{"formula": "beta-Si₃N₄", "case": "Au at an interstitial site (Auᵢ), in the q = +1 charge state", "xc": "DFT (r2SCAN)", "remark": "such values missed their lab check", "initial-state N 1s binding-energy shift from the perfect crystal (mean over 3 atoms 2.4 Å from the defect's centre) [eV]": 1.33, "initial-state N 1s binding-energy shift from the perfect crystal (mean over 6 atoms 2.9 Å from the defect's centre) [eV]": 0.65}